{"compound": "WMoPt2", "space_group": "P4/mmm", "method": "DFT (PBEsol)", "remark": "without LO-TO splitting", "highest Γ-point phonon frequency [cm⁻¹]": 195}
{"compound": "MoNi3Zn2", "space_group": "P4/mmm", "method": "hybrid DFT (HSE06)", "remark": "without LO-TO splitting", "highest Γ-point phonon frequency [cm⁻¹]": 256}
{"compound": "Ga2N", "space_group": "R-3m", "method": "hybrid DFT (HSE06)", "remark": "without LO-TO splitting", "highest Γ-point phonon frequency [cm⁻¹]": 379}
{"compound": "wolframite-type GaTaO4", "system": "(001) plane strained biaxially by +2.4%", "method": "DFT (r2SCAN)", "remark": "without LO-TO splitting", "highest Γ-point phonon frequency [cm⁻¹]": 811}